Computed values

Crystal & Space group & Case & Theory & Remark & Result \\
\hline
Ga$_3$LaZn & I4mm, tetragonal & Al at the Ga position (Al$_\text{Ga}$) (5-fold site), 1/15 substitution & HSE06 hybrid DFT & doubtful: it includes the strain energy of another functional's geometry & substitutional energy 0.21 eV \\
Hf2NbAl & Cmcm & - & PBEsol+DMFT & - & largest paramagnetic-state d-shell local moment at long times 0.173 μB; maximum short-time (τ = 0) d-shell moment 1.736 μB; quasi-particle mass in units of the bare band mass 1.066 \\